Simulation summary

[hybrid DFT (HSE06)] CsSmGeS4 (space group P212121) (remark: 4f levels left out): computed band-gap energy = 3.52 eV
[hybrid DFT (HSE06)] tetragonal HgMg2S4Zn (space group I-42m): computed band-gap energy = 2.83 eV